EAM (force field) gives TiCuAl (P3m1) an arithmetic mean of the Voigt and Reuss shear moduli of 32.92 GPa, a Hill Young's modulus EH of 87.95 GPa, a second-order elastic constant C11 of 148.0 GPa, a second-order elastic constant C12 of 70.16 GPa, a second-order elastic constant C13 of 52.33 GPa and a second-order elastic constant C33 of 157.9 GPa.